First-principles data

Calculations on LaCoP (space group P63/mmc) with r2SCAN meta-GGA yield a log moment slope with log volume of 2.81 and a hydrostatic bulk modulus of 106 GPa.